According to DFT-HSE06, defect complex of N_O and H near the interface of amorphous Al2O3 on amorphous InGaZnO4 (2.5 Å into the a-InGaZnO4 from interface 1) (remark: one site in one model; shallow levels aren't counted; the passivant doesn't stay bonded at the defect; includes a wider rearrangement of the stack; a more oxidized form may be more stable) has an equilibrium trap charge state with EF at Ev of a-InGaZnO4 of 6 e.

According to rev-vdW-DF2, an ordered monolayer of the sulfonic acid C12H26O3S (R-SO3H → RSO3* + H*, R = dodecyl, H* on a surface anion) on bare (100)-oriented MgO surface (3.25 molecules/nm², 2 per cell) has a gauche defect count of the molecular tails of 0 per cell, an average number of molecule–surface bonds of 2 per molecule and a mean O_ads–Mg_surf bond length of 2.07 Å.

According to PBEsol ΔSCF on r²SCAN+rVV10 geometries, a surface Ta atom (bonded to 2 H and 10 Ta, and to S of the adsorbate; 0.1 Å above the adsorbate-free surface's top heavy atom) beside reacted H2S (split into S (on Ta) and 2 × H (on Ta)) on bare (110)-oriented tantalum surface (θ = 0.81 nm⁻²) (remark: other products may be lower) has a Ta 4f7/2 binding energy (referenced to the Fermi level, calibrated to one measured line) of 22.28 eV and a XPS chemical shift of Ta 4f7/2 from the substrate component of 0.71 eV.

According to DFT-PBEsol, zirconium diffusion along the CSL heterointerface of Mo(110) and Ti-terminated TiN(111) (14:13 coincidence cell, rotation angle 0.8°, TiN strained by 0.2% and -2.7%) (remark: the same calculation in r2SCAN missed its lab check; an idealized interface) has an energy barrier for migration along [-111] of the pair formed by Zr on a Mo site and a Mo vacancy of 1.78 eV and an energy barrier for migration along [1-12] of the pair formed by Zr on a Mo site and a Mo vacancy of 1.78 eV.